First-principles data

kesterite-type copper zinc tin selenide, +2.4% biaxial strain in the (001) plane
functional: PBE+D3(BJ)
E(ε) − E(0): 6.049 meV/atom
direction-averaged in-plane stress σ_ip (positive for tension): 1.542 GPa

rhombohedral sodium lutetium sulfide (NaLuS2) in R-3m
functional: PBEsol+D3
lowest zone-center optical phonon frequency (negative if imaginary): 141.4 1/cm